Calculated properties

Compound; Symmetry; Method; Result
CsK2GaSb2; Ibam; r2SCAN+rVV10; "per-atom electron population of the occupied Cs(5p) states 6.0; mean energy of the filled cesium 5p states measured from the valence band edge -10.12 eV; per-atom electron population of the occupied K(3p) states 6.0; mean energy of the filled potassium 3p states measured from the valence band edge -14.74 eV; per-atom electron population of the occupied Ga(4s) states 1.2; mean energy of the filled gallium 4s states measured from the valence band edge -6.12 eV"
FeAl6; Cmcm; DFT (r2SCAN); "per-atom electron population of the occupied Fe(3d) states 7.2; barycentre of the filled part of the Fe 3d band referenced to the Fermi energy -1.97 eV; per-atom electron population of the occupied Al(3p) states 2.1; barycentre of the filled part of the Al 3p band referenced to the Fermi energy -4.53 eV"
ScMgAu6; C2/m; DFT (r2SCAN); "per-atom electron population of the occupied Sc(3d) states 1.9; barycentre of the filled part of the Sc 3d band referenced to the Fermi energy -2.91 eV; per-atom electron population of the occupied Au(5d) states 9.7; barycentre of the filled part of the Au 5d band referenced to the Fermi energy -4.78 eV"
brownmillerite-type Sr2Fe2O5; Ima2; r2SCAN+U; "per-atom electron population of the occupied Fe(3d) states 5.7; mean energy of the filled iron 3d states measured from the valence band edge -5.71 eV; per-atom electron population of the occupied O(2p) states 5.2; mean energy of the filled oxygen 2p states measured from the valence band edge -2.66 eV"
CrRu4Ga3; I4/mmm; DFT (r2SCAN); "per-atom electron population of the occupied Cr(3d) states 4.8; barycentre of the filled part of the Cr 3d band referenced to the Fermi energy -1.89 eV; per-atom electron population of the occupied Ru(4d) states 7.4; barycentre of the filled part of the Ru 4d band referenced to the Fermi energy -2.22 eV; per-atom electron population of the occupied Ga(4s) states 1.0; barycentre of the filled part of the Ga 4s band referenced to the Fermi energy -7.35 eV"
RbIrF6; R-3m; DFT (r2SCAN); "per-atom electron population of the occupied Rb(4p) states 6.0; mean energy of the filled rubidium 4p states measured from the valence band edge -8.55 eV; per-atom electron population of the occupied Ir(5d) states 6.0; mean energy of the filled iridium 5d states measured from the valence band edge -4.82 eV; per-atom electron population of the occupied F(2p) states 5.5; mean energy of the filled fluorine 2p states measured from the valence band edge -4.23 eV"
Sr2ScAlSe5; Cmc21; r2SCAN+rVV10; "per-atom electron population of the occupied Sc(3d) states 1.6; per-atom electron population of the occupied Al(3p) states 1.7; per-atom electron population of the occupied Se(4p) states 5.0; mean energy of the filled selenium 4p states measured from the valence band edge -1.89 eV"
RbHgSbSe3; P2_1/c; r2SCAN+rVV10; "per-atom electron population of the occupied Rb(4p) states 6.0; mean energy of the filled rubidium 4p states measured from the valence band edge -10.77 eV; per-atom electron population of the occupied Hg(5d) states 10; mean energy of the filled mercury 5d states measured from the valence band edge -6.58 eV; per-atom electron population of the occupied Sb(5s) states 1.8; mean energy of the filled antimony 5s states measured from the valence band edge -8.22 eV"
Rb2PuF5; Pnma; r2SCAN+U; "per-atom electron population of the occupied F(2p) states 5.6; mean energy of the filled fluorine 2p states measured from the valence band edge -4.94 eV"
BiNiO3; R3; r2SCAN+U; "per-atom electron population of the occupied Bi(6s) states 1.8; barycentre of the filled part of the Bi 6s band referenced to the Fermi energy -8.46 eV; per-atom electron population of the occupied Bi(6p) states 1.3; barycentre of the filled part of the Bi 6p band referenced to the Fermi energy -3.85 eV; per-atom electron population of the occupied Ni(3d) states 8.1; barycentre of the filled part of the Ni 3d band referenced to the Fermi energy -3.69 eV"
BaSrYNbO6; F-43m; DFT (r2SCAN); "per-atom electron population of the occupied O(2p) states 5.1; mean energy of the filled oxygen 2p states measured from the valence band edge -1.74 eV"
YbAs2O6; P-31m; DFT (r2SCAN); "per-atom electron population of the occupied Yb(5d) states 0.8; barycentre of the filled part of the Yb 5d band referenced to the Fermi energy -7.11 eV; per-atom electron population of the occupied Yb(4f) states 13.7; barycentre of the filled part of the Yb 4f band referenced to the Fermi energy -0.37 eV; per-atom electron population of the occupied As(4s) states 0.8; barycentre of the filled part of the As 4s band referenced to the Fermi energy -13.54 eV"
ScNi2Ge; P6_3/mmc; DFT (r2SCAN); "per-atom electron population of the occupied Ge(4p) states 3.3; barycentre of the filled part of the Ge 4p band referenced to the Fermi energy -3.68 eV"
Ca9Y3Co4O24; P1; r2SCAN+U; "per-atom electron population of the occupied Y(4d) states 1.2; mean energy of the filled yttrium 4d states measured from the valence band edge -2.55 eV; per-atom electron population of the occupied Co(3d) states 6.8; mean energy of the filled cobalt 3d states measured from the valence band edge -4.64 eV; per-atom electron population of the occupied O(2p) states 5.0; mean energy of the filled oxygen 2p states measured from the valence band edge -2.08 eV"
L21 Fe2CrGa; -; DFT (r2SCAN); "per-atom electron population of the occupied Ga(4p) states 2.8; barycentre of the filled part of the Ga 4p band referenced to the Fermi energy -3.86 eV"
6H-Ba3ZnIr2O9; -; DFT (r2SCAN); "per-atom electron population of the occupied Ba(5p) states 5.9; mean energy of the filled barium 5p states measured from the valence band edge -11.70 eV; per-atom electron population of the occupied Zn(3d) states 9.9; mean energy of the filled zinc 3d states measured from the valence band edge -5.67 eV; per-atom electron population of the occupied Ir(5d) states 6.4; mean energy of the filled iridium 5d states measured from the valence band edge -4.68 eV"